Calculated properties

DFT (LDA) gives InWCl6 (F-43m) a formation energy of -1.05 eV/atom. hybrid DFT (HSE06) predicts that IrPd3Te6 (Cm) (remark: doubtful: it includes the strain energy of another functional's geometry) has a formation energy of -0.34 eV/atom. RPA@r²SCAN predicts that ScKSe2 (P3m1) (remark: doubtful: it includes the strain energy of another functional's geometry) has a formation energy of -1.73 eV/atom. BLYP gives CuLaBaS2Se (Cmcm) (remark: doubtful: it includes the strain energy of another functional's geometry) a formation energy of -1.79 eV/atom.